Computed values

YRuRhP2 (I-4m2); r2SCAN; shear modulus 103 GPa; Young's modulus 259 GPa; Poisson ratio 0.26; density 7.65 g/cm³; hydrostatic bulk modulus 182 GPa; universal anisotropy index 0.17
tetragonal VNi$_{3}$Zn$_{2}$ (P4/mmm); r2SCAN; permittivity at 633 nm (ε1) -5.8; permittivity at 633 nm (ε2) 25
monoclinic TlEuW$_{2}$O$_{8}$ (C2/c); r2SCAN; net moment 0.5 μB per atom
rhombohedral Sr$_{3}$Ca$_{3}$TiS$_{8}$ (R$\bar{3}$m); r2SCAN+rVV10 shifted to the HSE06 gap; calculated onset above band gap 0.03 eV; onset of direct absorption at 10 per μm 2.84 eV; direct absorption at 589 nm 0.00 per μm; efficiency of an ideal solar cell 0.5 μm thick by direct absorption 10.8 %
RbLaI4 (C2/c); r2SCAN+rVV10; energy of formation -1.7 eV per atom
Ca6VN5 (P63/mcm); r2SCAN shifted to the HSE06 gap; refractive index at 589 nm (across c) 2.45; refractive index at 589 nm (along c) 5.14
monoclinic Sr$_{2}$Ir (C2/m); r2SCAN; energy of formation -0.2 eV per atom
TaF5 (C2/m); r2SCAN+rVV10; elastic constant (C46) 0.5 GPa
trigonal Sc$_{3}$CNS (P$\bar{3}$m1); r2SCAN; mean interband ε2 from 800 to 2500 nm 7.8
rhombohedral Cs$_{3}$NaU$_{3}$S$_{8}$ (R$\bar{3}$m); r2SCAN+rVV10; other spins edge below the valence band top 1.48 eV; other spins edge above the conduction band bottom 0.87 eV
trigonal La$_{3}$InAl$_{2}$ (P$\bar{3}$m1); r2SCAN; mean Bader charge (La) 1.13 e; mean Bader charge (In) -1.13 e; mean Bader charge (Al) -1.13 e
Sc4BiPSe2 (P2/m); r2SCAN; states at Fermi level with spin-orbit coupling 0.48 per eV per atom
trigonal BaSn$_{2}$ (P$\bar{3}$m1); r2SCAN; calculated band gap 0.0 eV
monoclinic CaY$_{2}$HfAs$_{4}$ (P2/m); r2SCAN; mean interband ε2 from 800 to 2500 nm 7.6
tetragonal Cs$_{2}$KCr$_{2}$Br$_{7}$ (I4/mmm); r2SCAN+U+rVV10; mean Bader charge (Cs) 0.84 e; mean Bader charge (K) 0.88 e; mean Bader charge (Cr) 1.26 e; mean Bader charge (Br) -0.73 e
orthorhombic Ti$_{5}$VGa$_{6}$ (Immm); r2SCAN; elastic constant (C11) 190 GPa; elastic constant (C12) 83.2 GPa; elastic constant (C13) 89.3 GPa; elastic constant (C22) 197 GPa; elastic constant (C23) 86.6 GPa; elastic constant (C33) 196 GPa
tetragonal TiV$_{4}$W$_{5}$ (P4/mmm); r2SCAN; mean Bader charge (Ti) 1.17 e; mean Bader charge (V) 0.73 e; mean Bader charge (W) -0.82 e
orthorhombic VFe$_{4}$Ni$_{3}$ (Immm); r2SCAN; energy of formation -0.1 eV per atom
orthorhombic V$_{2}$Ru$_{3}$Pt$_{3}$ (Pmmm); r2SCAN; plasma frequency 4.76 eV; rms Fermi velocity 5.03 ×10⁵ m/s; resistivity times mean free path 11.5 ×10⁻¹⁶ Ω m²; lowest plasma frequency 3.86 eV; highest plasma frequency 5.38 eV; resistivity times mean free path along best axis 9.44 ×10⁻¹⁶ Ω m²
orthorhombic UIrGe (Pnma); r2SCAN; electrons per atom (filled shells, Ge 4s) 1.3; band centre from the Fermi level (filled shells, Ge 4s) -9.31 eV; electrons per atom (filled shells, Ge 4p) 2.6; band centre from the Fermi level (filled shells, Ge 4p) -3.55 eV
hexagonal Cr$_{3}$GeC$_{2}$ (P6$_{3}$/mmc); r2SCAN (remark: metallic, and in good metals electrons carry most of the heat); bulk over shear modulus 1.67; longitudinal sound speed 6.51 km/s; transverse sound speed 3.76 km/s; mean sound speed 4.17 km/s; Debye temperature 560 K; minimum lattice thermal conductivity 1.6 W/(m K)
orthorhombic NaCN$_{2}$H (Pbcm); r2SCAN; field gradient Vzz (Na) -0.37 ×10²¹ V/m²; field gradient's asymmetry (Na) 0.12; quadrupole coupling size (Na) 0.931 MHz; highest NQR line (Na) 0.467 MHz; field gradient Vzz (C) -4.14 ×10²¹ V/m²; field gradient's asymmetry (C) 0.21
monoclinic C$_{14}$H$_{11}$BrO$_{2}$S (P2$_{1}$); r2SCAN+rVV10; energy above hull 246 meV/atom; cohesive energy 5.04 eV/atom; density 1.78 g/cm³
triclinic C$_{17}$H$_{12}$F$_{3}$NO$_{2}$ (P$\bar{1}$); r2SCAN+rVV10; nearest neighbours (C–H) 1.08 Å; nearest neighbours (C–N) 1.16 Å; nearest neighbours (C–O) 1.21 Å; nearest neighbours (C–F) 1.34 Å; nearest neighbours (C–C) 1.38 Å